Calculated properties

Formula  Symmetry  System  Functional  Remark  Result
amorphous indium zinc oxide with an atomic In:Zn ratio of 1:5  -  Zn atom (bonded to 4 O at 1.94 to 2.04 Å), defect-free, melt-quenched sample 6  LAK on r²SCAN geometries  such values missed their lab check; a learned potential made the glass  nuclear quadrupole coupling constant C_Q of ⁶⁷Zn 12.5 MHz
one chlorine atom introduced into the amorphous W2N structure  -  in one cell, at the highest saddle of the easiest endless path, with nearby atoms W 2.38, W 2.39, W 2.46, N 2.54, N 2.58, N 2.63, W 2.84, W 2.89, W 2.97 Å away, without zero-point energy  RPBE on rescaled r²SCAN geometries  not checked against measurements; a cell of the glass isn't fully settled; the settled glass's own saddles weren't calculated, which makes the barrier unsure; an unconverged hop may be higher; for H in metallic glasses such barriers are mostly above the measured ones; a learned potential made the glass  per-atom activation energy of the permeation coefficient with Cl2 gas as the reference state 4.21 eV
O vacancy with added 2 F near the interface of SiO2 on Si0.5Ge0.5(001) strained to Si  -  located in Si0.5Ge0.5, interface 1 at a distance of 0.3 Å  r2SCAN meta-GGA  one site in one model; not checked against measurements  binding energy (positive if bound) relative to 2 separate atoms of interstitial F 8.4 Å into the Si0.5Ge0.5 (Fermi level at the VBM of Si0.5Ge0.5) 4.23 eV; binding energy (positive if bound) relative to 2 separate atoms of interstitial F 8.4 Å into the Si0.5Ge0.5 (Fermi level at mid-gap of Si0.5Ge0.5) 4.36 eV; binding energy (positive if bound) relative to 2 separate atoms of interstitial F 8.4 Å into the Si0.5Ge0.5 (Fermi level at the CBM of Si0.5Ge0.5) 3.94 eV
α-cristobalite SiO2(101) with 4.9 single silanols per nm²  -  band of the bend of CH bonded to two C and Hf (mixed with the C-C stretch of CH bonded to two C and Hf; the 3rd highest in wavenumber of 5 such; 2 modes per cell) at the reacting site after the step O-Hf(C5H5)(NMe2)(OH)* + H2O → O-Hf(C5H5)(OH)2* + HNMe2 (earlier: HfCp(NMe2)3 binds at O-H and loses NMe2 as HNMe2, then H2O replaces the grafted group's NMe2 with OH, releasing HNMe2), 1.6 nm² cell  rev-vdW-DF2  not checked against measurements; the product may have lower forms  IR band intensity per simulation cell (electric field along the surface normal) 5.1 km/mol
4H-SiC  P63mc  oxygen-gallium pair (O_i–Ga_Si), 4H polytype, charge +1, on the Si site with 4 C at 1.88 to 1.89 Å and the C site with 4 Si at 1.88 to 1.90 Å, atom: O with 1 C at 1.31 Å, 1 Si at 1.69 Å and 1 Ga at 2.08 Å, part of the defect  r2SCAN meta-GGA  -  ground-state Bader charge of O -1.44 e
(-111) HfF4 surface  -  reaction Hf* + 4 F* + 2 Al(CH3)3(g) → Hf vacancy + HfF2(CH3)2(g) + 2 AlF(CH3)2(g) at a top Hf atom (originally bonded to 6 F), surface unit cell of 1.78 nm²  ωB97M-V//r²SCAN+rVV10  r2SCAN+rVV10 missed its lab check on which materials etch  overall ΔE per removed atom 3.28 eV
reaction chd* → cyclo[CH2CHCHCHCHCH]* + H* on Ru(0001) precovered with 1.3 PhEt per nm²  -  1.59 nm² cell, PhEt: ethylbenzene, chd: 1,3-cyclohexadiene  rev-vdW-DF2  this method missed its lab check on clean surfaces' barriers; the top lies below the separated reactants or products  Ea from the adsorbed reactant -0.02 eV
pristine Ta(110)  -  surface Ta atom (bonded to 10 Ta, and to Cl of the adsorbate; 0.1 Å above the adsorbate-free surface's top heavy atom; one of 6 alike) beside the adsorbed product of the step TiCl3* → TiCl2* + Cl* (earlier: TiCl4 dissociates at its bond to Cl), adsorbed at an areal density of 0.81/nm²  r²SCAN on r²SCAN+rVV10 geometries  may be in another magnetic state; the product may have lower forms  Bader charge on Ta in the ground state 0.12 e; q_Bader(Ta) with the core hole (hole charge included) -0.60 e
amorphous gallium zinc oxide with an atomic Ga:Zn ratio of 5:1  -  O atom (bonded to 2 Ga and 1 Zn; 3.43 Å from the defect) at an O vacancy (charge +2; the missing O was bonded to 3 Ga; nearest metals Ga at 2.3 Å, Ga at 2.3 Å, Ga at 2.9 Å, Ga at 3.0 Å and Zn at 3.3 Å)  r2SCAN meta-GGA  such values missed their lab check; a learned potential made the glass; includes a lasting rearrangement of the glass  ¹⁷O quadrupole coupling C_Q (eQV_zz/h) 6.03 MHz; quadrupolar asymmetry 0.39
O-doped 4H-SiC (P6₃mc, 3.0×10²¹ cm⁻³, 6.25% of Si sites substituted)  -  periodic neutral impurity centers of C1h symmetry, pseudo-cubic site with a first shell of 4 C, pristine r2SCAN lattice vectors, non-SOC calculation  LAK on r²SCAN geometries  not checked against measurements; the structure may be peculiar to so small a cell; another form is close in energy, and other methods may prefer it  energy of the lowest split conduction-band-edge level in the doped crystal relative to the undoped edge 0.004 eV; Bloch spectral weight of the lowest-lying level of the split CB edge 24 %; energy of the second-lowest split conduction-band-edge level in the doped crystal relative to the undoped edge 0.244 eV; spectral weight of the second-lowest CBM-derived level 27 %; energy shift due to doping of the third-lowest-lying level of the split conduction band bottom 0.318 eV; spectral weight of level 3 (third-lowest in energy) of the split conduction band edge 12 %
beta-Si3N4  -  germanium-boron pair (Ge_Si–B_Si), charge 0, spin 1/2, about Cs symmetry, nucleus: B with 4 N at 1.58 to 1.69 Å, part of the defect, 1.69 Å from the atom with the most spin  r²SCAN on HSE06 geometries  in a test radical the isotropic part was over 25% off the all-electron value  isotropic hyperfine parameter a for ¹¹B -16.2 MHz; dipolar hyperfine coupling T of ¹¹B (A∥ = a_iso + 2T) 1.50 MHz
bare TiN(100)  -  ordered monolayer of the alkyne C12H5F17 (R-C≡CH → RCC* + ½ H2, R = 1H,1H,2H,2H-perfluorodecyl), 2.8 molecules per nm², 1 per cell  rev-vdW-DF2  this kind of calculation missed its lab check  monolayer thickness (top atom of the uncoated surface to top atom of the molecules, excluding H) 12.4 Å
a-TiO2(001) (a = anatase), initially bare, with 7.0 O per nm² each replaced by 2 Cl  -  removal of one surface atom as TiCl4(g), surface unit cell of 1.28 nm²  rev-vdW-DF2//r²SCAN+rVV10  not checked against measurements; a rebuilt layer, which a real surface needn't reach; an upper bound; the starting surface has a lower form  lowest removal energy found among the sites, with any ligands supplied by the surface 2.14 eV
monoclinic (P21/c) ZrO2 with Pr on 12.5% of the cation sites and compensating vacancies on 3.12% of the O sites  -  stress-free, one quasi-random Zr28Pr4O62 cell  r²SCAN+rVV10  not checked against measurements  short lattice constant of the pseudocubic cell 5.200 Å; intermediate pseudocubic lattice parameter 5.269 Å; longest pseudocubic axis 5.345 Å
amorphous Ga2O3  -  Ga atom (bonded to 5 O; 3.42 Å from the defect) at interstitial H (charge -1; as a hydroxyl; nearest metals Ga at 2.4 Å, Ga at 2.4 Å, Ga at 2.9 Å, Ga at 3.3 Å and Ga at 3.4 Å)  HSE06 on r²SCAN geometries  such values missed their lab check; a learned potential made the glass; metals trap two of the electrons; includes a lasting rearrangement of the glass; the sign means little, as η is near 1  ⁷¹Ga quadrupolar coupling constant C_Q 18.1 MHz
gas-phase oxidative addition Rh(hfac)(CO)2 + N2H4 → Rh(hfac)(NH2)2(CO)2  -  hfac: hexafluoroacetylacetonate  ωB97X-D3(BJ)  spin-contaminated  entropy of activation at 298 K and 1 bar (singlet pathway, from separated reactants) -159.2 J/(mol K); ΔZPVE from the separated reactants to the singlet TS -6.7 kJ mol⁻¹